DFT results

Crystal	Space group	System	Method	Remark	Result
monoclinic ZrO₂	-	defect pair of a N atom occupying an O lattice site and a Sr atom occupying a Zr lattice site, charge +2, spin 1/2, on the O site with 3 Zr at a mean 2.09 Å, about C1 symmetry, nucleus: O with 1 N at 1.34 Å and 3 Zr at 2.29 to 2.61 Å, 1.34 Å from the atom with the most spin	hybrid DFT (HSE06)	-	a_iso(¹⁷O) -22.7 MHz; electron–nuclear dipolar coupling constant T for ¹⁷O (A∥ = A_iso + 2T) -33.2 MHz; ¹⁷O quadrupole coupling constant -11.4 MHz; quadrupolar asymmetry parameter ηQ 0.23; Voronoi spin population of the atom 0.175 electrons; s contribution to the site's PAW-sphere spin magnetisation 0.003 electrons
first intermediate species in the mechanism by which HF₂⁻ splits the Si–Ge linkage of Si(OH)₃–Ge(SiH₃)₃ (a molecular cluster model of SiGe) in water	-	3 further explicit waters, etchant at 1 mol/L, associative path; at this point: adduct	ωB97M-V/SMD//B3LYP-D4	-	Wiberg bond index of the Si–Ge bond to the leaving group 0.81; q_IAO(central Si) 1.63 e; IAO charge on the leaving Ge -0.39 e; Wiberg bond index of the newly formed Si–F bond 0.46
the reaction Pt(CH3)2(CO)2* → Pt(CH2)(CH3)(CO)2* + H* on Si-terminated PtSi(011) (axes b < a < c) precovered with 5.7 Cl per nm²	-	1.58 nm² cell	harmonic transition-state theory on optB88-vdW//rev-vdW-DF2	the same calculation in rev-vdW-DF2 missed its lab check on clean surfaces' barriers; the surface itself rearranges; may be too fast, as any rise to the separated fragments isn't counted	200 °C forward rate constant, log10(k/s⁻¹) -4.6; 300 °C forward rate constant, log10(k/s⁻¹) -1.8; 400 °C forward rate constant, log10(k/s⁻¹) 0.2; base-10 logarithm of the reaction probability per incident gas molecule at 300 °C, if not blocked by the layer -14.5
wurtzite ZnO	P6₃mc	defect pair of a Ga atom occupying a Zn lattice site and a N atom occupying an O lattice site, charge +1, spin 1/2, about Cs symmetry, nucleus: O with 1 Ga at 1.88 Å and 3 Zn at 2.02 to 2.04 Å, 3.03 Å from the atom with the most spin	r²SCAN on HSE06 geometries	-	¹⁷O quadrupole coupling constant -1.83 MHz; Voronoi spin population of the atom 0.013 electrons
am-SiO₂ with a surface OH concentration of 4.1 per nm²	-	Cl atom (in Cl2Ge; bonded to Ge; one of 2 alike) of the adsorbed product of the step O-H* + O-GeCl3* → (O)2GeCl2* + HCl (earlier: GeCl4 binds at O-H and loses Cl as HCl), adsorption density 0.69 nm⁻²	HSE06 ΔSCF on r²SCAN+rVV10 geometries	not checked against measurements; one small patch, and a learned potential made the glass; the surface is metastable, as it has a lower form; the product may have lower forms	Cl 2p3/2 binding energy minus that of Cl bonded to Ge in gaseous GeCl₄ -0.66 eV
amorphous oxide with a metal composition of In:Ga:Zn = 1:3:6	-	O atom (bonded to 1 In, 1 Ga and 2 Zn; 3.07 Å from the defect) at an O vacancy holding one H (charge -1; as H on metal; the missing O was bonded to 1 Ga and 2 Zn; nearest metals Ga at 1.8 Å, Zn at 1.9 Å, Zn at 2.5 Å, Ga at 2.9 Å and Zn at 3.4 Å)	HSE06 on r²SCAN geometries	such values missed their lab check; a learned potential made the glass; it may ionize in a larger cell; metals trap two of the electrons, and in HSE06 such forms are almost never as stable as charge +1	nuclear quadrupole coupling constant C_Q of ¹⁷O -1.79 MHz
unsupported (1̄11) nanosheet comprising 6 cationic layers of m-ZrO₂ (P21/c)	-	2 H₂O adsorbed on each face and 2 La for Zr with 1 V_O, all per 44 Å² cell, dopants in the subsurface (second) cation layer	r²SCAN+rVV10	this method missed its lab check	ΔE_seg referenced to the film's central layers (negative if exothermic) -0.170 eV per La
alpha-Al₂O₃	R3̄c	defect pair of a C atom occupying an O lattice site and an interstitial H atom, total spin moment of 1 μB in the 0 charge state and 0 μB in the -1 charge state	DD-r²SCAN	-	generalized coordinate change ΔQ, charge states 0/-1 1.62 amu^½ Å; maximum ionic displacement between the 0 and -1 charge states 0.58 angstrom
initially bare diamond(100), with symmetric dimers (2×1), then modified (added F: 4.0 per nm²)	-	recoil ejection of F from the surface, 1.01 nm² slab at 0 K, outermost F launched along the outward normal, 1 bond to substrate C	DFT (r2SCAN)	on a coarse k-mesh that may miss the band edges	theoretical band-gap energy of the slab before the impulse is applied 1.92 eV
adsorbate-free Cu(110) surface	-	ordered monolayer of the amine C4H11N (R-NH2 → RNH2*, R = butyl), Γ = 3.72 molecules nm⁻², 1/cell	r²SCAN+rVV10 on rev-vdW-DF2 geometries	this kind of calculation missed its lab check; such changes were mostly too negative; a thicker slab binds a little more weakly	ΔWF upon coating -2.12 eV
polar Pca2₁ Hf₀.₅Zr₀.₅O₂ with cation-site fractions of 6.25% Al and 6.25% P	-	σ = 0, Hf₁₄Zr₁₄Al₂P₂O₆₄ SQS (one configuration), monodomain, direction 1 = longest axis, direction 3 = +P defined from the fluorite structure	hybrid DFT (HSE06)	not checked against measurements; uncertain, as one strain is very soft	piezoelectric strain coefficient d31 -10.6 pm/V; piezoelectric strain coefficient d32 -2.0 pm/V; piezoelectric strain coefficient d15 -10.8 pm/V; piezoelectric strain coefficient d24 6.6 pm/V
zinc-doped GaAlAs₂ (P-4m2) containing 6.8×10²⁰ cm⁻³ of substitutional Zn_Ga (6.25% of that sublattice)	-	neutral dopants arranged periodically in an ordered alloy, fixed undoped r2SCAN cell, without spin-orbit interaction	HSE06 on r²SCAN geometries	this method missed its lab check	optical bandgap increase with EF lowered rigidly in the undoped host bands to give the same hole count 0.254 eV; optical effective mass m*_opt (undoped host, rigid bands, same hole concentration) 0.470 m_0; unscreened plasmon energy of the undoped host at matched hole density in the rigid-band approximation (RBA) 1.42 eV